Calculations on alpha-quartz SiO2 [P3221] (+2.4% biaxial strain in the (0001) plane) with PBEsol yield an ε_⊥ (normal to the (0001) plane) of -0.319 %. Calculations on MoN [P63/mmc] (-1.6% biaxial strain in the (0001) plane) with r2SCAN yield an ε_⊥ (normal to the (0001) plane) of 0.910 %.